crystal  symmetry  system  theory  remark  result
Ga1 Hf2 Ni4 Zn1  -  (101̄0) slab, roughly 10 Å in thickness, outermost Ni sites occupied by Co  HSE06 hybrid DFT  doubtful  average DOS within approximately ±0.2 eV of the Fermi level 0.352 states/eV per atom
Se5 Sn1 Te5 Zr4  P3m1  neutral Sn on the Te site (SnTe) (site 4 of 5), 45-site supercell, all Δμ = 0 relative to the elemental phases  SevenNet-0 (machine-learned potential)  doubtful: it includes the strain energy of another functional's geometry  E_form 1.59 eV
Al3 Cu1 Pt4 Sr2  P4̄m2  neutral Al on the Pt site (AlPt) (site 2 of 3), supercell size: 30 atoms  DFT-LDA  -  average DOS within approximately ±0.4 eV of the Fermi level 0.430 states/eV per atom
trirutile Ta₂VO₆  -  -  HSE06 hybrid DFT  not the ground state  calculated widest band gap in the vicinity of the Fermi level 1.484 eV; calculated energy gap between occupied and unoccupied states 1.484 eV; maximum site-projected spin moment 2.342 Bohr magnetons
Fe1 La2 Mg1 S3 Se3  R3  -  HSE06 hybrid DFT  -  maximum site-projected spin moment 1.258 Bohr magnetons
Mg1 Rh2  Fd3̄m  Ca replacing Mg (CaMg), substituted fraction x = 1/8  LAK  -  average DOS within approximately ±0.4 eV of the Fermi level 0.841 states/eV per atom
Nb3MoCo8  P3m1  Cu substituting for Co (site 4 of 4), 12.5% Cu  DFT (PBEsol)  -  average DOS within approximately ±0.4 eV of the Fermi level 1.473 states/eV per atom; net magnetic moment of the simulation cell (spin only) 0.000 Bohr magnetons; maximum site-projected spin moment 0.000 Bohr magnetons
Al1 Ca2 Sr1(1 1 0) slab  P4/mmm  5.3 Å thick layer  DFT-LDA  -  average DOS within approximately ±0.2 eV of the Fermi level 1.010 states/eV per atom
MgCdTe2  Cm  (010) surface, 6.9 Å film  PET-OMAD-S+D3(BJ) (machine-learned potential)  -  E_surf 0.53 J m⁻²
SrY3Co  R-3m  Zn substituting for Co, 1 in 7  DFT (PBEsol)  -  average DOS within approximately ±0.4 eV of the Fermi level 1.270 states/eV per atom
Br4 Cs2 Mg1(1 0 0) slab  I4/mmm  5.4 Å thick layer  DFT-LDA  -  E_surf 0.20 J m⁻²
As3 B1 Ga2(1 0 0) slab  I4̄m2  9.4 Å thick layer  HISS  -  IP 5.20 eV